Calculated properties

When MgPdIn4 in I4/mcm is calculated with r2SCAN, the imaginary part of the interband dielectric function at 3 eV is 11 and the imaginary part of the interband dielectric function at 5 eV is 3.5.